At the DFT (PBEsol) level, Zn3CdSSe2Te [Pm] shows an enthalpy of formation of -0.56 eV per atom.
According to HSE06 hybrid DFT, Sr2CaSnTe4 [P2/m] has a theoretical largest energy gap near the Fermi level of 2.304 eV and a theoretical energy separation between the highest filled and lowest empty states of 2.304 eV.
At the r2SCAN meta-GGA level, Al2TaTi [P4/mmm] shows a lattice parameter along the a axis of 2.816 Å, a c-axis lattice parameter of 24.70 Å, a crystallographic density Dx of 7.194 g/cc, a nearest-neighbor distance averaged over all atoms of 2.816 Å and a mean bond length at the Ta site for 12-fold coordination of 2.860 Å.
According to r²SCAN+D3(BJ), Au2La8Pt [C2/m] (remark: doubtful: it includes the strain energy of another functional's geometry) has an enthalpy of formation of -0.55 eV per atom.
At the HISS level, a neutral missing sulfur atom in CuKS [P6_3/mmc] (24-atom cell) shows a theoretical largest energy gap near the Fermi level of 2.191 eV and a theoretical energy separation between the highest filled and lowest empty states of 2.191 eV.
At the HSE06 hybrid DFT level, BCMg4 [P3m1] shows a theoretical electronic band gap of 0.00 eV.
At the PET-OMat-S (machine-learned potential) level, the (100) face of IrLa4Ru [Cmmm] (18.8 Å film) shows a surface formation energy of 0.55 J/m^2.
According to PET-OMat-S (machine-learned potential), CaNi3Sb2 [C2/m] has a Voigt–Reuss–Hill shear modulus of 24.02 GPa, a Hill-averaged Young's modulus of 64.99 GPa, a Hill-averaged Poisson ratio of 0.353, an aggregate compressional wave velocity VP of 3.962 km s⁻¹, a polycrystalline shear wave velocity of 1.890 km s⁻¹ and a Debye temperature ΘD from the average sound velocity of 237.5 K.
At the SevenNet-0 (machine-learned potential) level, the (101) face of GeHf2 [I4/mcm] (6.1 Å film) shows a surface formation energy of 1.79 J/m^2.
At the DFT (PBEsol) level, K2PtCl6-type potassium hexachlorotitanate shows an enthalpy of formation of -1.86 eV per atom. Measurements on K2TiCl6 (Fm-3m) find a formation enthalpy of -1747 kJ/mol.
At the HSE06 hybrid DFT level, a zinc-for-boron substitution in BBaBiS4 [P-1] (1 in 6) shows an energy of substitution of 2.15 eV.
At the BEEF-vdW level, the (100) face of Ir3W [Pmmn] (8.7 Å film) (remark: doubtful: it includes the strain energy of another functional's geometry) shows a surface formation energy of 2.67 J/m^2.
At the PBEsol+DMFT level, a cobalt-for-platinum substitution in Fe2Pt [Fd-3m] (1 in 8) shows a maximum dynamically screened moment of a d shell in the paramagnetic state of 2.165 μB and a maximum short-time (τ = 0) d-shell moment of 2.553 μB.
According to PET-OMAD-S (machine-learned potential), a tellurium-for-phosphorus substitution (site 3 of 7) in Al2Ga6NP7 [R3m] (1 in 21) has an energy of substitution of 0.56 eV.
According to HISS, Sb substituting for Zr (site 1 of 4) in Zr5Te6 [P-3m1] (1 in 15) has a DOS near EF (about ±0.4 eV) of 0.410 states/eV per atom.
At the HSE06 hybrid DFT level, a neutral O interstitial in Ta2Nb [I4/mmm] (27-atom cell) shows a DOS near EF (about ±0.4 eV) of 0.930 states/eV per atom.